[r2SCAN] zinc blende Al0.83Sc0.17N with compensating cation and N vacancies on 4.17% and 4.17% of their respective sites, stress-free, one quasi-random Al38Sc8N46 cell (remark: not checked against measurements): ΔE relative to wurtzite = 70.5 meV per formula unit